r2SCAN+rVV10 predicts that rhombohedral Fe4Co3 (10-11) (space group R-3m, No. 166) (10.1 Å film) has a work function of 4.2 eV.
MACE-MPA-0 (machine-learned potential) predicts that orthorhombic Co3Ga2Ge2 (100) (space group Immm, No. 71) (7.8 Å film) has a surface energy of 1.1 J/m2.
SG4 predicts that Sn substituting for In (site 1 of 3) in Y2PdIn8 (space group P4/mmm) (1 in 24) has a density of states within about 0.4 eV of the Fermi level of 0.379 states/eV per atom.
r2SCAN+SOC predicts that Al substituting for In (site 1 of 2) in YZnIn6 (space group P4/mmm) (1 in 24) (remark: doubtful: it includes the strain energy of another functional's geometry) has a substitution energy of 0.4 eV.
DFT (PBEsol) predicts that a thin film exposing the (001) face of Y5AuTe4 (about 9 Å thick (on the ordered crystal's own axes), with In for the outermost Y) has a density of states within about 0.2 eV of the Fermi level of 0.402 states/eV per atom.
DFT (r2SCAN) gives neutral interstitial Mg in trigonal SrMgZn (space group P31m, No. 157) (27-atom cell) a density of states within about 0.4 eV of the Fermi level of 0.671 states/eV per atom.
r2SCAN+SOC gives Ti4Pd2SiGe3 (space group Amm2) a formation energy of -0.7 eV/atom.
DFT (PBEsol) predicts that orthorhombic CaAgSb (space group Pnma, No. 62) has a formation energy of -0.7 eV/atom.
PET-MAD-S 1.6+D3(BJ) (machine-learned potential) predicts that monoclinic TaNbP2 (space group C2, No. 5) has a shear modulus (Hill average) of 102.6 GPa, a Young's modulus (Hill average) of 256.6 GPa and a Poisson's ratio (Hill average) of 0.251.
HSE12s gives tetragonal BaFeCoP2 (100) (space group I-4m2, No. 119) (3.7 Å film) a magnetic moment of 1.0 μB/atom.
hybrid DFT (HSE06) gives hexagonal Y3MnAl3Ge2 (10-10) (space group P-62m, No. 189) (17.9 Å film) (remark: not the ground state) a magnetic moment of 0.4 μB/atom.
DFT (r2SCAN) predicts that tetragonal BeZn4S5 (100) (space group I-4m2, No. 119) (3.7 Å film) has a calculated band gap of 3.5 eV.
DFT (r2SCAN) predicts that tetragonal RuPb2 (space group P4/mmm, No. 123) has a density of states within about 0.4 eV of the Fermi level of 0.952 states/eV per atom.
PBEsol+SOC predicts that V substituting for Sn in Cd2SnO4 (space group Pbam) (1 in 4) has a net spin moment of the cell of 0.940 μB, a largest spin moment on one atom of 0.911 μB and a largest orbital moment on one atom, in size of 0.029 μB.
DFT (r2SCAN) predicts that a (010) film of AgAlTe2 (about 9 Å thick ({110} on the underlying cubic axes), with S for the outermost Te) has an ionization potential of 5.9 eV.
PBEsol+D3(BJ) gives Ga3TeSeS (space group Cm) (remark: doubtful: it includes the strain energy of another functional's geometry) a formation energy of -0.5 eV/atom.
r2SCAN+SOC gives orthorhombic RbNa2AuO2 (001) (space group Pnnm, No. 58) (10.1 Å film) an ionization potential of 3.0 eV.
DFT (r2SCAN) predicts that a neutral Ta-on-Hf antisite (site 1 of 3) in Hf5TaRu6 (space group Immm) (24-atom cell, from the pure elements) has a formation energy of 1.1 eV.
N12-SX gives tetragonal Cs2MgCl4 (001) (space group I4/mmm, No. 139) (8.4 Å film) a calculated band gap of 5.6 eV.
DFT (r2SCAN) predicts that trigonal Hf2CuZn6 (10-10) (space group P-3m1, No. 164) (9.2 Å film) has a density of states within about 0.2 eV of the Fermi level of 0.564 states/eV per atom.
r2SCAN+D3(BJ)-ATM predicts that the (110) surface of Bi2SeO6 (space group Ccce) (8.0 Å film) has a surface energy of 0.4 J/m2.
DFT (LDA) gives a sheet of Zr3TiS8 an electron affinity of 5.8 eV.
hybrid DFT (HSE06) gives Sb substituting for Te in Rb2NaLiTe2 (space group P-4m2) (1 in 8) a calculated widest gap near the Fermi level of 1.289 eV, a calculated gap between filled and empty levels of 0.818 eV, a net spin moment of the cell of 1 μB and a largest spin moment on one atom of 0.464 μB.
DFT (PBEsol) predicts that neutral antisite Ru on the Fe sublattice in hexagonal Ta2RuFe3 (space group P63/mmc, No. 194) (36-atom cell) (remark: doubtful) has a density of states within about 0.4 eV of the Fermi level of 1.177 states/eV per atom, a spin polarisation near the Fermi level of -0.30 %, a net spin moment of the cell of 4.117 μB and a largest spin moment on one atom of 1.010 μB.